We ran r2SCAN+rVV10 shifted to the HSE06 gap on Rb3AuHCl (space group P21/m) and found that its long-wavelength limit of the optical refractive index n∞ is 1.79, its high-frequency dielectric constant is 3.20, its refractive index at 589 nm is 1.87, its Δn (long-wavelength limit) is 0.037, its 589 nm birefringence is 0.058 and its Abbe value is 12.

We ran r2SCAN+U on KMn3FeO8 (space group Cm, monoclinic) and found that its hole mass along the b-axis is 2.2 m0.

When double perovskite Ba2ScOsO6 is calculated with r2SCAN shifted to the HSE06 gap, the direct contribution to the absorption coefficient at 589 nm is 0.20 per μm and the maximum theoretical PV efficiency for a 0.5-micrometer-thick absorber (direct absorption only) is 7.6 %.

When NbPS (space group Immm, orthorhombic) is calculated with r2SCAN meta-GGA, the reflectance dip wavelength is 690 nm and the dip reflectivity R_dip is 40 %.

We ran r2SCAN meta-GGA on Sc2RhGa (space group Fm-3m, cubic) and found that its imaginary part of the interband dielectric function at 0.5 eV is 63, its imaginary part of the interband dielectric function at 0.75 eV is 48, its imaginary part of the interband dielectric function at 1 eV is 16, its imaginary part of the interband dielectric function at 1.25 eV is 8.5, its imaginary part of the interband dielectric function at 1.5 eV is 7.2 and its imaginary part of the interband dielectric function at 2 eV is 5.7.

When Ca3SbP (space group Pmma) is calculated with r2SCAN+rVV10, the average Bader volume per Ca atom is 15.7 Å3, the average Bader volume per Sb atom is 55.5 Å3 and the average Bader volume per P atom is 43.9 Å3.

We ran r2SCAN meta-GGA on PbYbF6 (space group C2/m, monoclinic) and found that its CBM effective mass is 7.90 m0.

We ran r2SCAN shifted to the HSE06 gap on ordered Ca2Ge0.5Si0.5 (space group R-3m, rhombohedral) and found that its calculated absorption edge offset above Eg is 0.01 eV, its direct optical absorption onset E_onset at 10 μm⁻¹ is 1.37 eV, its direct contribution to the absorption coefficient at 589 nm is 18 per μm and its maximum theoretical PV efficiency for a 0.5-micrometer-thick absorber (direct absorption only) is 31.3 %.

When Ca4N2Te (space group Cmcm) is calculated with r2SCAN shifted to the HSE06 gap, the a-axis refractive index at 589 nm is 2.72, the refractive index along the b axis at 589 nm is 3.08 and the refractive index along the c axis at 589 nm is 3.03.

When Zr3P2 (space group Pnma, orthorhombic) is calculated with r2SCAN meta-GGA, the average Bader volume per Zr atom is 15.8 Å3 and the average Bader volume per P atom is 23.2 Å3.

When ZnInSnCl5 (space group C2/c, monoclinic) is calculated with r2SCAN + spin-orbit coupling, the energy separation of the spin-split valence bands is 0.00 meV, the spin-splitting coefficient αVB is 0.00 eV Å, the magnitude of the conduction-band spin splitting is 0.00 meV and the SOC-induced spin-splitting parameter α (conduction band) is 0.00 eV Å.

When Ni2CoV3(PO4)6 (space group P1, triclinic) is calculated with r2SCAN+U, the on-site magnetic moment m_Co is 2.59 Bohr magnetons.